Simulation summary

Compound  System  Method  Remark  Result
β-Si3N4(0001) with 6.0 NH2 and 6.0 NH per nm²  band of the wag of BH2 bonded to B and N (the lower in wavenumber of 2 such; 2 modes per cell) at the reacting site after the step N-H* + B2H6 → N-B2H5* + H2, 1.5 nm² cell  rev-vdW-DF2  such values missed their lab check in r2SCAN+rVV10; the product may have lower forms  harmonic wavenumber (intensity-weighted mean) 960 cm-1
α-cristobalite SiO2(101) with 4.9 single silanols per nm²  band of the C-C stretch of CH bonded to two C and Hf (mixed with the bend of CH bonded to two C and Hf; the 2nd highest in wavenumber of 3 such; 6 modes per cell) at the reacting site after the step O-H* + Hf(MeCp)2Me(OMe) → O-Hf(MeCp)2Me* + MeOH, 1.6 nm² cell  GGA-PBEsol  such values missed their lab check in r2SCAN+rVV10; the product may have lower forms  harmonic wavenumber (intensity-weighted mean) 1389 cm-1
bare ruthenium (0001) substrate  band of the antisymmetric stretch of H bonded to Ru and Si (mixed with the symmetric stretch of H bonded to Ru and Si; 2 modes per cell) at the reacting site after the step SiH3(NiPr2) → SiH3* + NiPr2*, simulation cell of 1.0 nm²  GGA-PBEsol  such values missed their lab check in r2SCAN+rVV10; the product may have lower forms  harmonic wavenumber (intensity-weighted mean) 844 cm-1
amorphous InGaZnO$_4$ with 6.9 OH/nm²  band of the wag of SiH2 bonded to two O (mixed with the antisymmetric Si-O stretch of O bonded to Ga and Si; one mode per cell) at the reacting site after the step O-H* + O-SiH3* → (O)2SiH2* + H2 (earlier: SiH3(NiPr2) binds at O-H and loses NiPr2 as HNiPr2), simulation cell of 1.2 nm²  r2SCAN+rVV10  such values missed their lab check in r2SCAN+rVV10; one small patch, and a learned potential made the glass; the product may have lower forms  harmonic wavenumber 938 cm-1